First-principles data

Calculations on an O atom (bonded to 1 In, 1 Ga and 1 Zn at 1.80 to 2.17 Å) (the higher in coupling of 2 such) in amorphous InGaZnO4 of low density (5.24 g/cm³) (defect-free, quenched sample 6) with r²SCAN with semicore states (remark: such values missed their lab check; a learned potential made the glass) yield an electric quadrupole coupling constant C_Q of the O-17 nucleus of 5.41 MHz.